Simulation summary

With r2SCAN ΔSCF on r2SCAN+rVV10 geometries, we obtain for a surface Al atom (bonded to 6 Ru and 4 Al; level with the surface's top heavy atom; one of 8 alike) of clean RuAl(110) (remark: its lab check passed, but had no case like this) a ΔBE(Al 2p3/2) vs. the substrate peak of 0.09 eV, an Al 2p3/2 BE shift from the substrate line (initial-state part only) of 0.34 eV and a relaxation contribution to the Al 2p3/2 chemical shift with respect to the substrate peak of -0.25 eV.
Calculations on an Al atom (bonded to 2 C and Cl, and to N of the surface) of intact adsorbed AlMe2Cl on clean AlN(101̄0) (adsorption density 1.08 nm⁻²) with PBEsol ΔSCF on r2SCAN+rVV10 geometries (remark: not checked against measurements; at best metastable, as a reacted form is lower) yield an Al 2p3/2 binding energy shift relative to Al bonded to 2 C and Cl in gas-phase AlMe2Cl of -1.01 eV.
Calculations on a surface Al atom (bonded to 6 Ni and 3 Al, and to N of the adsorbate; 0.1 Å above the adsorbate-free surface's top heavy atom) beside intact adsorbed benzotriazole on clean NiAl(110) (adsorption density 1.08 nm⁻²) with PBEsol ΔSCF on r2SCAN+rVV10 geometries (remark: its lab check passed, but had no case like this) yield a ΔBE(Al 2p3/2) vs. the substrate peak of 0.38 eV.
Calculations on an Al atom (bonded to 3 C, and to O of the surface) of intact adsorbed AlMe3 on α-cristobalite SiO2(101) with 4.9 single silanols per nm² (coverage 0.61 per nm²) with r2SCAN ΔSCF on r2SCAN+rVV10 geometries (remark: not checked against measurements) yield an Al 2p3/2 XPS binding energy relative to that of Al with 3 C neighbours in trimethylaluminium vapour of -1.32 eV, an initial-state part of the Al 2p3/2 shift (relative to Al bonded to 3 C in gaseous AlMe3) of -0.47 eV and a final-state (screening) part of the Al 2p3/2 shift (relative to Al bonded to 3 C in gaseous AlMe3) of -0.85 eV.
With PBEsol ΔSCF on r2SCAN+rVV10 geometries, we obtain for a surface Al atom (bonded to 5 O; 2.4 Å below the adsorbate-free surface's top heavy atom) beside reacted AlMe3 (split into C2H6Al (on Al and O) and CH3 (on Al)) on bare non-crystalline Al₂O₃ (adsorption density 0.90 nm⁻²) (remark: its lab check passed, but had no case like this; one small patch, and a learned potential made the glass; other products may be lower) a ΔBE(Al 2p3/2) vs. the substrate peak of 0.00 eV.
With r2SCAN ΔSCF on r2SCAN+rVV10 geometries, we obtain for an Al atom (in CH3Al; bonded to C, and to 3 F of the surface) of reacted AlMe3 (split into CH3Al (on F) and C2H6 (with no bond to the surface)) on fluorinated m-HfO₂(1̄11) at a coverage of 18.3 F atoms nm⁻² (adsorption density 0.76 nm⁻²) (remark: not checked against measurements; the surface is metastable, as it has a lower form; other products may be lower) an Al 2p3/2 XPS binding energy relative to that of Al with 3 C neighbours in trimethylaluminium vapour of 3.15 eV, an initial-state part of the Al 2p3/2 shift (relative to Al bonded to 3 C in gaseous AlMe3) of 3.81 eV and a final-state (screening) part of the Al 2p3/2 shift (relative to Al bonded to 3 C in gaseous AlMe3) of -0.66 eV.
Calculations on an Al atom (bonded to 3 C, and to 3 Mo of the surface) of intact adsorbed AlEt3 on clean Mo(110) (adsorption density 0.89 nm⁻²) with PBEsol ΔSCF on r2SCAN+rVV10 geometries (remark: not checked against measurements; at best metastable, as a reacted form is lower) yield a core-level Al 2p3/2 binding-energy shift (relative to Al bonded to 3 C in gaseous AlEt3, after adding the adsorbate-free surface's work function) of -2.16 eV.